Computed values

HgTe [P6422] | PBEsol (remark: doubtful) | near-Fermi-level density of states (DOS, window half-width ≈ 0.2 eV): 0.046 states/eV per atom
TiW3N2 [Imm2] | PBEsol | near-Fermi-level density of states (DOS, window half-width ≈ 0.2 eV): 0.363 states/eV per atom